With GGA-PBEsol, we obtain for Nb4Ta3(110) surface (I4/mmm, #139) (9.3 Å film) a density of states within about 0.2 eV of the Fermi energy of 1.325 states/eV per atom. Calculations on Al3Zn4(0001) surface (P6_3/m, #176) (11.5 Å film) with HSE (remark: doubtful) yield a density of states within about 0.2 eV of the Fermi energy of 0.310 states/eV per atom. Calculations on face-centered cubic Pt(311) surface (9.5 Å film) with WC yield a density of states within about 0.2 eV of the Fermi energy of 1.825 states/eV per atom. With GGA-PBEsol, we obtain for Zr6ZnSb2 (P-62m) a density of states within about 0.2 eV of the Fermi energy of 0.641 states/eV per atom, a G_Hill of 64.92 GPa, a Young's modulus E in the Hill approximation of 165.0 GPa, an elastic stiffness coefficient c11 of 211.5 GPa, an elastic stiffness coefficient c12 of 84.46 GPa and an elastic stiffness coefficient c13 of 82.71 GPa.